Calculated properties

Q: What does RPBE//r²SCAN+rVV10 give for the ligand transfer F* + Ga(NMe2)3 → NMe2* + GaF(NMe2)2, which hands NMe2 to a top Si atom (originally bonded to 3 O and 1 F) on α-cristobalite SiO2(101) with 4.9 F per nm² (1.63 nm² cell) (remark: not checked against measurements)?
A: The adsorption energy before reaction (negative if bound) is 0.93 eV, the reaction energy (from the separated reactants to the separated products) is 0.09 eV, the reaction energy (from the separated reactants to the adsorbed products, before desorption) is 0.43 eV and the desorption energy of the gaseous product is -0.35 eV.